SiH2I adsorbed on Cl-precovered (7.8 nm⁻²) Si-terminated NiSi2(111), A = 1.15 nm² | optB88-vdW//rev-vdW-DF2 (remark: the same calculation in rev-vdW-DF2 missed its lab check on clean surfaces; the surface itself rearranges) | formation energy (against SiH4(g), HI(g) and H2(g)) -0.02 eV | change in adsorption energy from the clean surface (positive if weaker) 1.60 eV
cubic BN [No. 216], Ti on the B site (Ti_B), charge 0, spin 1/2, about D2d symmetry, nucleus: Ti with 4 N at 1.85 Å, part of the defect and with the most spin | DFT-HSE06 | net spin on the atom (in its Voronoi cell) 0.846 electrons | net s spin on the atom (in its PAW sphere) 0.008 electrons | net p spin on the atom (in its PAW sphere) 0.004 electrons | net d spin on the atom (in its PAW sphere) 0.846 electrons
the aqueous cleavage of the Si-N bond of SiF3-NHSiH3 (a cluster model of silicon nitride) by H3PO4 with H3O⁺, 3 further explicit waters, etchant at 1 mol/L, its parts already together, associative path | ωB97M-V/SMD//B3LYP-D4 (remark: this method missed its lab check) | Gibbs energy of the fourth transition state relative to the separated reactants (Si-N breaks and H transfer, 25 °C) 21.7 kJ/mol | Gibbs energy of the product complex relative to the separated reactants (25 °C) -33.9 kJ/mol
reaction IrCl(CO)3* → IrCl(CO)2* + CO* on Si-terminated IrSi(011) (axes b < a < c) precovered with 7.6 Si per nm², A = 1.57 nm² | optB88-vdW//rev-vdW-DF2 (remark: the same calculation in rev-vdW-DF2 missed its lab check on clean surfaces' barriers; only an estimate, as no saddle converged) | energy of the transition state relative to the gas-phase reactant -2.35 eV | energy of the transition state less that on the clean surface, both relative to the gas 0.47 eV